Computed values

[OFR2] SnPb7Se8 (P-1, No. 2), point defect Sn_Se^{0} (site 4 of 4), 32 atoms per supercell, pure elements as reference (remark: doubtful: it includes the strain energy of another functional's geometry): energy of formation = 2.54 eV
[MS-B86bl] VCoO4 (C2/m, No. 12), point defect Hf_V, 1 of 6 replaced: M_tot per cell = 1 μB, highest spin magnetic moment among all atomic sites = 0.681 μB
[PBEsol] NbCuAl (I4mm), (100) surface, 7.2 Å film: E_vac − EF = 4.05 eV
[PBEsol] Sr2LaAg6 (P6/mmm): calculated band-gap energy = 0.00 eV
[HISS] In2Ag3Au3 (Pmmm, No. 47): calculated band-gap energy = 0.00 eV
[r2SCAN] V2In2O7(110) (C2/m, No. 12), 10.3 Å slab: highest spin magnetic moment among all atomic sites = 0.000 μB
[PBEsol] Pt3Pd9Nb4 (Cm, No. 8): atomic volume = 15.0 Å³ per atom
[r2SCAN+rVV10+SOC] ScCsS2(11-20) (R3m, No. 160), 5.7 Å slab: valence band maximum below the vacuum level = 4.10 eV
[HSE06] Fe3N2 (Pnma, No. 62): calculated band-gap energy = 0.00 eV
[r2SCAN] RhAg7 (Fm-3m), Zn substituting for Ag (next to 12 Ag), 3.57% Zn: lattice parameter a = 8.102 Å, average distance from the dopant site to its 12 nearest neighbors = 2.837 Å, relative change in volume per atom = -0.742 %
[HSE06] A15 AuTa3, point defect Ag_Au, 1 of 8 replaced: substitution energy E_sub = 1.32 eV
[HSE06] Zr4CSb2As(11-20) (P-3m1, No. 164), 9.0 Å slab: E_vac − EF = 4.06 eV
[PBEsol+DMFT] MnHf2Ba3O9 (P-3m1, No. 164): calculated band-gap energy = 2.77 eV
[r2SCAN-L] Cd3S2Te(010) (Fdd2, No. 43), 12.8 Å slab: calculated smallest valence-to-conduction band gap at the same k-point = 1.558 eV
[MS0] Sr2Pt4CuAl3 (P-4m2): average DOS within approximately ±0.4 eV of the Fermi level = 0.436 states/eV per atom
[HSE06] Rh3La7 (P63mc, No. 186), point defect Sr_La (site 2 of 3), 1 of 28 replaced: calculated gap between the highest occupied and lowest unoccupied levels = 0.000 eV